First-principles data

DFT (r2SCAN) run on SrMn2Sb2 [P-3m1, #164] finished: Curie Weiss temperature = -1170 K